First-principles data

- D019 Mg3Y (space group P63/mmc), neutral Mg-on-Y antisite, 24-atom cell: r2SCAN N(E) within ~0.4 eV of EF 0.661 states/eV per atom
- tetragonal molybdenum digermanide, point defect Lu_Mo, 1/9 substitution: MACE-MPA-0 (machine-learned potential) substitutional energy -0.03 eV
- trigonal Sr6RhGa2 (space group P31m, trigonal), neutral point defect V_Sr (11-fold site), supercell of 27 atoms: r2SCAN average outward relaxation of the first-neighbor shell around the defect 0.190 angstrom, maximum host-atom displacement 1.001 angstrom
- tetragonal ordered Ge0.75Si0.25(110) slab (space group I-42d, tetragonal), 7.9-Å-thick slab passivated with hydrogen: HISS electron affinity χ 2.96 eV
- cubic lead diselenide (space group Pa-3, cubic): TM (remark: doubtful: it includes the strain energy of another functional's geometry) formation enthalpy -0.29 eV atom⁻¹
- triclinic CsAgRuBr3Cl3 (space group P1, triclinic): PBEsol+DMFT long-time d-shell moment in the paramagnet (maximum over sites) 1.720 Bohr magnetons, largest equal-time local magnetic moment of any d shell 2.113 Bohr magnetons
- tetragonal Nb2PdSi2 (space group P4/mbm, tetragonal): r2SCAN a-axis lattice constant 6.415 angstrom, lattice constant c 3.679 angstrom
- monoclinic WMoS2Te2 (space group Pm, monoclinic), point defect Sb_Te (site 2 of 4), 1/8 substitution: r2SCAN+rVV10 a-axis lattice constant 5.781 angstrom, b lattice parameter 3.313 angstrom, lattice constant c 13.72 angstrom, mean dopant-site bond length (CN = 3) 2.783 angstrom, volume change per atom -0.650 %
- Mn6Co5Ge (space group Cmmm): PBEsol minimum optical phonon frequency ω_min at the Γ point (imaginary modes negative) 107.9 cm-1
- Pd2AuBi4 (space group R-3m), neutral Pd vacancy, 28-atom cell, from the pure elements: SevenNet-l3i5 (machine-learned potential) defect formation energy 0.81 eV
- monoclinic Pb6Sn6S8Te3Se (space group Cm, monoclinic): HSE06 (remark: doubtful: it includes the strain energy of another functional's geometry) E_mix (ref. Pb3Sn3S4Se2 and Pb3Sn3S4Te2, both P3m1) 2.963 meV/atom
- V2Fe2PtNi3 (space group I4mm): vdW-DF2 N(E) within ~0.4 eV of EF 0.976 states/eV per atom, spin polarisation in the vicinity of the Fermi level -7.37 %, largest local magnetic moment (spin contribution) 2.410 Bohr magnetons